BaRh$_{2}$B$_{2}$ (space group I4/mmm, tetragonal) was studied in HSE, where its D(E) averaged from about 0.2 eV below to about 0.2 eV above E$_{F}$ equals 0.166 states/eV per atom.
Zr$_{3}$SeTe$_{5}$ (space group P3m1, trigonal) (-1.6% isotropic strain within the (0001) plane) was studied in rVV10, where its D(E) averaged from about 0.2 eV below to about 0.2 eV above E$_{F}$ equals 0.317 states/eV per atom, its elastic strain energy equals 4.020 meV atom⁻¹ and its avg. in-plane stress (+ = tension) equals -1.195 GPa.
Within HSE, TiHfNiAu (space group P4mm, tetragonal) is found to have a D(E) averaged from about 0.2 eV below to about 0.2 eV above E$_{F}$ of 0.480 states/eV per atom and an average electron speed at the Fermi level of 4.267 10⁵ m/s.
Within HSE, HfNbPtSe$_{6}$ (space group P3m1, trigonal) is found to have a D(E) averaged from about 0.2 eV below to about 0.2 eV above E$_{F}$ of 0.214 states/eV per atom.
Heusler ZrAu2In (space group Fm-3m) was studied in r²SCAN, where its D(E) averaged from about 0.2 eV below to about 0.2 eV above E$_{F}$ equals 0.331 states/eV per atom, its intraband plasma frequency ω$_{p}$ (isotropic average) equals 5.299 eV and its ρ × λ (directional average) equals 14.63 10⁻¹⁶ Ω m².
Within LDA, RbNaHgF$_{6}$ (space group P312, trigonal) (remark: doubtful: a missing or small moment may come from starting with too little spin, or none) is found to have a D(E) averaged from about 0.2 eV below to about 0.2 eV above E$_{F}$ of 1.197 states/eV per atom.
Within GGA-PBEsol, Ca$_{2}$Co$_{3}$Au (space group R$\bar{3}$m, rhombohedral) is found to have a D(E) averaged from about 0.2 eV below to about 0.2 eV above E$_{F}$ of 0.826 states/eV per atom, a spin polarization around the Fermi energy of -55.28 %, a G$_{VRH}$ of 47.16 GPa, a Young's modulus (Voigt–Reuss–Hill average) of 122.9 GPa, a stiffness matrix element C11 of 173.0 GPa and a stiffness matrix element C12 of 85.32 GPa.
Within rev-vdW-DF2, CsCl-type VRu (under biaxial strain of +3% in the (110) plane, other dimensions fixed) is found to have a D(E) averaged from about 0.2 eV below to about 0.2 eV above E$_{F}$ of 1.897 states/eV per atom, an average electron speed at the Fermi level of 2.637 10⁵ m/s, an elastic strain energy of 39.72 meV atom⁻¹ and an avg. in-plane stress (+ = tension) of 14.96 GPa.